First-principles data

1. CsKH2F4 (#97), biaxial ε∥ = +0.8%, (001) plane: DFT-LDA theoretical minimum direct band gap 6.205 eV
2. LaAlO3 (I4/mcm), +1% uniaxial strain along [001]: DFT (PBEsol) theoretical minimum direct band gap 3.462 eV; vs measured: unstrained LaAlO3 (perovskite, R-3c): band gap = 5.6 eV
3. Ba2ZrTiO6 (barium zirconium titanium oxide) (#38), biaxial ε∥ = -1%, (100) plane: HSEsol theoretical minimum direct band gap 4.557 eV
4. lithium aluminum hydride (#88): PBEsol+D3(BJ) theoretical minimum direct band gap 3.436 eV